Calculated properties

Formula & Symmetry & Case & Method & Remark & Result \\
\hline
the reaction SiHN(CH3)2* → SiN(CH3)2* + H* on Si-terminated Mo3Si(110) & - & - & rev-vdW-DF2 & this method missed its lab check & energy barrier for the surface reaction from the adsorbed initial state 0.28 eV \\
single F-for-O substitution in a low-density model of amorphous InGaZnO$_{4}$ at 5.24 g/cm³ & - & Fermi level at the conduction band edge, reference states ½F$_{2}$ and ½O$_{2}$, oxygen site with original nearest neighbors Ga (1.82 Å) and In (2.15, 2.19 Å) & DFT-r2SCAN & a learned potential made the glass; not checked against measurements; one site in one model & charged-state formation energy (q = +1) -1.07 eV \\
gas-phase reaction Ga(OtBu)3 + H2S → Ga(OtBu)2(SH) + tBuOH & - & - & transition-state theory on PBE0-D3(BJ) & not checked against measurements; the reactants first form a complex; the barrier from the reactants' complex may be much higher & log10 of the effective first-order rate constant in s⁻¹ for 100 Pa of coreactant at 200 °C 5.5; log10 of the effective first-order rate constant in s⁻¹ for 100 Pa of coreactant at 300 °C 4.9; log10 of the effective first-order rate constant in s⁻¹ for 100 Pa of coreactant at 400 °C 4.5 \\
gas-phase dissociative ionization e⁻ + PH(NMe2) → PH⁺ + NMe2 + 2 e⁻ & - & - & ωB97M-V//ωB97X-D3(BJ) & not checked against measurements & 0 K thermochemical threshold energy 12.95 eV \\
wurtzite GaN & P63mc & Li on Ga's site next to interstitial Li, charge -1, Cs symmetry, local vibrational mode: the 6th highest of 9 found about its light atoms, in a phonon gap & DFT-r2SCAN & its lab check passed, but had no case like this; further local modes may be missing & ω$_{harm}$ 465 1/cm; harmonic wavenumber (⁶Li in place of ⁷Li at both of the defect's Li) 473 cm-1; ν̃_harm (¹⁴N → ¹⁵N at an N 1.85 Å from the defect Li) 458 1/cm \\
L21 AlCu$_{2}$Zr & - & structure optimized with r2SCAN & r2SCAN + Boltzmann transport with a constant mean free path & this method missed its lab check & normal Hall coefficient at 295 K (low field, negative for n-type conduction) -2.02 ×10⁻¹⁰ m³/C \\
zincite (OZn) & - & O-site vacancy paired with interstitial H (V$_\text{O}$–H$_\text{i}$), spin-polarized, total moment 1 μB at charge state +2 and 0 μB at charge state +1, not the lowest-energy structure but a metastable one at charge state +1 & HISS + one-dimensional multiphonon theory with HSE06 coupling & one charge is never the lowest (negative U); the pair isn't bound at some charges; other routes probably dominate; such values missed their lab check badly, and real capture can be far faster & direct MPE hole capture cross section at 300 K (initial charge +1) 2.9e-20 cm² \\
aluminum- and cerium-doped Pca2_1 Hf$_{0.5}$Zr$_{0.5}$O$_{2}$ with the two dopants on 6.25% and 3.12% of the cation sites respectively and 1.56% of the O sites vacant for charge compensation & - & zero stress, single Zr$_{15}$Hf$_{14}$Al$_{2}$CeO$_{63}$ SQS, single domain, axis 1 ∥ long axis, axis 3 ∥ P (fluorite reference) & DFT-PBEsol & not checked against measurements & piezoelectric tensor element e33 -1.73 C m⁻²; piezoelectric tensor element e31 -1.34 C m⁻²; piezoelectric tensor element e32 -1.61 C m⁻²; piezoelectric tensor element e15 -0.16 C m⁻²; piezoelectric tensor element e24 0.82 C m⁻² \\
the aqueous cleavage of the In-P bond of InCl2(H2O)-PH2 (a cluster model of InP) by H3PO4 & - & 3 further explicit waters, etchant at 1 mol/L, a path on which the metal first binds the new group & ωB97M-V/C-PCM//B3LYP-D4 & this method missed its lab check; the change with temperature is unreliable; the metal has fewer neighbors than in many solids, so may react far more easily than its film; the metal may hold too few waters; ωB97M-V's barriers on metals are below measured ones & log10 of the reaction rate per bond in 1/s from the Eyring equation at 80 °C with 1 M etchant 3.2; log10 of the reaction rate per bond in 1/s from the Eyring equation at 160 °C with 1 M etchant 3.3 \\
TiB2 & P6/mmm & Co migration by the vacancy mechanism, on Ti's site, paired with a vacancy of Ti & DFT-r2SCAN & not checked against measurements; may not be converged with the cell's size & solute–vacancy binding enthalpy at 0 K (positive when the pair is bound) 0.13 eV \\
AlMe3 adsorbed on bare hexagonal La2O3(0001) & - & coverage 0.83 per nm², intact & RPBE-D3//r2SCAN+rVV10 & not checked against measurements & adsorption energy referenced to half a gas-phase Al2Me6 dimer -1.54 eV \\
the reactant complex of the gas-phase oxidative addition W(CO)5 + SiH2Cl2 → WH(SiHCl2)(CO)5 & - & singlet & r2SCAN-D4//ωB97X-D3(BJ) & not checked against measurements & enthalpy change from the free reactants at 298 K -64.9 kJ mol⁻¹ \\